Within DFT-r2SCAN, the P–P complex (P_Si–P_Si) in β-trisilicon tetranitride (charge -2, C1 symmetry, local vibrational mode: the 2nd highest of 4 found about its light atoms, mostly of atoms other than the defect's P, in a phonon gap) (remark: further local modes may be missing) is found to have a fraction of the mode's kinetic energy on an N atom 1.70 Å from the defect's P (larger fraction of 2 such atoms) of 0.19, a normalized kinetic energy distribution (KED) weight in the mode for a neighboring N atom 1.69 Å away from the defect's P of 0.15, a KE(N)/KE(mode) for N at 1.70 Å from defect P (lower ratio of 2 such atoms) of 0.10 and a fractional contribution of the defect's phosphorus atom to the kinetic energy of the mode of 0.02.
Within DFT-r2SCAN, the Ti–C complex (Ti_Si–C_Si) in 4H-carborundum (4H polytype, charge 0, C1 symmetry, local vibrational mode: the 3rd highest of 5 found about its light atoms, in a phonon gap) (remark: the defect has a further local mode, which wasn't calculated) is found to have a modal kinetic energy fraction (one C at 1.69 Å from the defect C) of 0.32, a fractional contribution of the defect's carbon atom to the kinetic energy of the mode of 0.14, a modal kinetic energy fraction (one C at 1.63 Å from the defect C) of 0.10, a modal kinetic energy fraction (one C at 1.70 Å from the defect C) of 0.09, a fraction of the mode's kinetic energy on a nearby C atom of 0.06 and a modal kinetic energy fraction (one C at 1.66 Å from the defect C) of 0.03.